With r²SCAN+rVV10, we obtain for monoclinic GaTi2VO8 (gallium titanium vanadium oxide) (space group Pc) a shear elastic modulus of 70 GPa and a Young's modulus of 190 GPa.